| Compound | Symmetry | System | Functional | Result |
|---|---|---|---|---|
| GaAl₃Sb₂As₂ | Pm | +1% [010] uniaxial strain | DFT-PBEsol | ΔE vs. the undeformed cell 0.686 meV atom⁻¹; uniaxial tensile stress (negative in compression) 0.871 GPa |
| MgZnO₂ | C2/m | +1.5% (001) biaxial strain | rigid-ion Morse (force field) | ΔE vs. the undeformed cell 4.356 meV atom⁻¹; avg. in-plane stress (+ = tension) 4.838 GPa |
| Al₄NPAs₂ | Cm | -3% (001) biaxial strain | DFT-r2SCAN | ΔE vs. the undeformed cell 17.94 meV atom⁻¹; avg. in-plane stress (+ = tension) -5.238 GPa |
| 2H-tungsten diselenide | - | -4.5% [0001] uniaxial strain | GFN1-xTB (tight binding) | ΔE vs. the undeformed cell 12.15 meV atom⁻¹; uniaxial tensile stress (negative in compression) -5.283 GPa |